Simulation summary

Within r2SCAN, a neutral Ge vacancy (site 1 of 2) in La8Ge5As (space group I-4) (28-atom cell) is found to have a density of states within about 0.4 eV of the Fermi level of 0.791 states/eV per atom.